Calculated properties

When tantalum impurity at the CSL Σ3 (112)[1-10] symmetric tilt boundary in face-centred cubic copper (A = 0.63 nm² per solute) is calculated with r2SCAN (remark: only its sign was checked against measurements), the effect of solute on work of separation, per solute atom, Rice-Wang (positive = cohesion-enhancing, negative = embrittling), ground-state solute site on either fracture surface is 0.16 eV and the work of separation with solute minus that without, per area (solute at the most stable site of either fracture surface) is 0.04 J m-2.